First-principles data

* monoclinic Sr2Sn4TeS5 (space group C2): DFT (LDA) (remark: doubtful: the cell and its end members may not have kept one structure) enthalpy of mixing ΔH_mix from the Immm end members SrSn2Te3 and SrSn2S3 24.58 meV atom⁻¹